{"formula": "S₄TaW", "sg": "P6̄m2", "xc": "r2SCAN", "density of states N(E) averaged over approximately EF ± 0.4 eV [states/eV per atom]": 0.319}
{"formula": "InS", "case": "sheet, two layers, parallel, S over In", "xc": "r2SCAN+D3(BJ)", "conduction band minimum below the vacuum level [eV]": 4.6}
{"formula": "Co₂Fe₂Ni₂PdPt", "sg": "Pmmm", "case": "periodic 1/1 multilayer", "xc": "EAM (force field)", "G_VRH [GPa]": 53.37, "E_VRH [GPa]": 144.7}
{"formula": "Na2Sb2S3Te", "sg": "Cm", "xc": "MS2", "remark": "doubtful: it includes the strain energy of another functional's geometry", "ΔEf [eV atom⁻¹]": -0.6}
{"formula": "Mn₃Sn", "sg": "P6₃/mmc", "xc": "r2SCAN", "magnetization M [μB/atom]": 2.3}
{"formula": "In₂SeTe", "case": "2D sheet, double layer, interlayer rotation 180°, Se at the Te top site", "xc": "PBE", "calculated Eg (direct) [eV]": 0.839}
{"formula": "AlGeY", "sg": "Cmcm", "xc": "PET-OMAD-S (machine-learned potential)", "ΔEf [eV atom⁻¹]": -0.7}
{"formula": "Al₂SeTe", "case": "2D sheet, two monolayers stacked with a 180° twist, selenium over hollow sites", "xc": "PBEsol+D3(BJ)", "remark": "doubtful", "conduction band minimum below the vacuum level [eV]": 3.8}
{"formula": "Cd₂SSe", "sg": "P4̄m2", "xc": "PBEsol", "atomic volume [Å³/atom]": 26}
{"formula": "CoFeNi₂Pt₄", "sg": "Pmmm", "case": "periodic 1/1 multilayer", "xc": "PBEsol", "atomic volume [Å³/atom]": 13}
{"formula": "SSeSn", "case": "2D sheet", "xc": "r2SCAN+D3(BJ)", "remark": "doubtful", "ionization potential [eV]": 6.6}
{"formula": "CHfNZr", "sg": "P3m1", "case": "periodic 1/1 multilayer", "xc": "r2SCAN", "remark": "doubtful: it includes the strain energy of another functional's geometry", "ΔEf [eV atom⁻¹]": -1.4}